WO3 (space group Pm-3m), [001] axis strained uniaxially by -4.5% / SevenNet-l3i5 (machine-learned potential) / strain energy 61.40 meV/atom / uniaxial stress (tension positive) -32.26 GPa